Calculated properties

compound & symmetry & system & expt. & method & result \\
\hline
CuRu4Nb3 & I4/mmm, No. 139 & - & - & MS-B86bl & density of states within about 0.2 eV of the Fermi level 0.300 states/eV per atom \\
Li2AuZr & Pmm2, No. 25 & - & - & r²SCAN & density of states within about 0.2 eV of the Fermi level 0.581 states/eV per atom; mean Fermi velocity 4.015 10⁵ m/s; Drude plasma energy (mean over directions) 4.001 eV; resistivity times mean free path, ρλ (mean over directions) 14.55 10⁻¹⁶ Ω m² \\
RhTiSc & P4/nmm, No. 129 & - & - & BEEF-vdW & density of states within about 0.2 eV of the Fermi level 1.028 states/eV per atom \\
GaY3N & Pm-3m, No. 221 & - & - & rev-vdW-DF2 & density of states within about 0.2 eV of the Fermi level 0.374 states/eV per atom \\
Rh2Cr & P6_3/mmc, No. 194 & - & - & r²SCAN & density of states within about 0.2 eV of the Fermi level 0.745 states/eV per atom \\
Sb3GaP4 & Pm, No. 6 & - & - & r²SCAN & density of states within about 0.2 eV of the Fermi level 0.274 states/eV per atom \\
Ti3NbC2N2 & Cmmm & - & - & PBEsol & density of states within about 0.2 eV of the Fermi level 0.361 states/eV per atom; shear modulus (Hill average) 208.8 GPa; Young's modulus (Hill average) 507.0 GPa; Poisson's ratio (Hill average) 0.214; longitudinal speed of sound in a polycrystal 9.739 km/s; transverse speed of sound in a polycrystal 5.874 km/s \\
TiTaSi4 & Amm2, No. 38 & - & - & PBEsol & density of states within about 0.2 eV of the Fermi level 0.439 states/eV per atom; Drude plasma energy (mean over directions) 4.149 eV; resistivity times mean free path, ρλ (mean over directions) 13.69 10⁻¹⁶ Ω m² \\
dihafnium sulfide & P6_3/mmc, No. 194 & - & - & HSEsol & density of states within about 0.2 eV of the Fermi level 0.309 states/eV per atom \\
NbPd2Al & P4/mmm & at 6 GPa & - & r2SCAN+SOC & density of states within about 0.2 eV of the Fermi level 0.551 states/eV per atom; mean Fermi velocity 4.969 10⁵ m/s \\
VWC2 & R-3m, No. 166 & on the lattice of WTiC2 & - & vdW-DF3-opt1 & density of states within about 0.2 eV of the Fermi level 0.572 states/eV per atom; mean Fermi velocity 5.300 10⁵ m/s \\
Pt2B & P6_3/mmc, No. 194 & +1.12% shear strain between [0001] and [11-20] & - & r2SCAN+SOC & density of states within about 0.2 eV of the Fermi level 0.546 states/eV per atom; energy relative to the unstrained cell -0.112 meV/atom; shear stress -0.158 GPa \\
La2Rh4NiPdB2 & I4/mmm & -3% uniaxial strain along [001] & - & optB86b-vdW & density of states within about 0.2 eV of the Fermi level 0.147 states/eV per atom \\
ZnCaGe & P6_3/mmc, No. 194 & - & - & vdW-DF3-opt1 & density of states within about 0.2 eV of the Fermi level 0.213 states/eV per atom \\
fcc gold & - & +3% biaxial strain in the (111) plane, other dimensions held & unstrained Au (Fm-3m): plasma energy 9 eV, plasma energy 9.1 eV (Drude model parameter), plasma energy 9.1 eV (Drude plasma energy) & PBEsol & density of states within about 0.2 eV of the Fermi level 0.295 states/eV per atom; mean Fermi velocity 13.14 10⁵ m/s; Drude plasma energy (mean over directions) 8.668 eV; Drude plasma energy (in the basal plane) 8.641 eV; Drude plasma energy (along c) 8.721 eV; resistivity times mean free path, ρλ (mean over directions) 8.700 10⁻¹⁶ Ω m² \\
RuTi2Nb & P4/mmm, No. 123 & - & - & WC & density of states within about 0.2 eV of the Fermi level 0.891 states/eV per atom; mean Fermi velocity 3.847 10⁵ m/s \\